## KNa2BN2 (I4/mmm)
HSE06 results
calculated band gap: 3.09 eV

## BaSn2N2 (P-3m1)
r2SCAN+rVV10 results
density: 6.59 g/cm³
cohesive energy: 3.96 eV/atom